crystal, symmetry, theory, remark, formation enthalpy [eV per atom]
VTa2Ge6, C222, r²SCAN, -, -0.2
GaNiRhSc, F-43m, PBEsol, -, -0.7
Sn2MgS2Se, Immm, HSE06, -, -0.7
Hg3BeTe4, P3m1, AM05, doubtful: it includes the strain energy of another functional's geometry, -0.1
ordered PtS1.25Se0.75, Pm, r2SCAN+D3(BJ), -, -0.5
Cs2Na2Cd2Te3Se, C2, r²SCAN, -, -1.0
Cu2Pt4Sc2B, I4/mmm, PBEsol, -, -0.7
MoRu3, Pmm2, PBEsol, -, 0.0